Calculated properties

r²SCAN gives SrRu(BO3)2 [R-3] an energy above the convex hull of 71 meV/atom, an energy of cohesion of 6.08 eV/atom and a mass per unit volume of 4.43 g/cm3.
r²SCAN gives HgO$_2$Pt [No. 166] a Hg 5d PDOS per atom integrated over occupied states of 10, a centre of gravity of the occupied Hg 5d states with respect to the Fermi energy of -6.68 eV, a Pt 5d PDOS per atom integrated over occupied states of 7.7, a centre of gravity of the occupied Pt 5d states with respect to the Fermi energy of -5.39 eV, an O 2p PDOS per atom integrated over occupied states of 4.8 and a centre of gravity of the occupied O 2p states with respect to the Fermi energy of -6.21 eV.